Calculations on CHCCHCCHO(ads) → CHCCHCCH(ads) + O(ads) on the Rh(100) surface with RPBE//rev-vdW-DF2 yield an activation energy from the adsorbed reactant of 1.12 eV. With rev-vdW-DF2, we obtain for the surface reaction MoCl4_ads → MoCl3_ads + Cl_ads on Mo(321) with 10.8 × 10¹⁴ cm⁻² of preadsorbed O (surface cell area 1.11 nm²) (remark: this method missed its lab check on clean surfaces' barriers; the layer rearranges into a higher form than its reference, and a lower one may exist; it may split as it lands) an activation energy from the adsorbed reactant of 0.38 eV.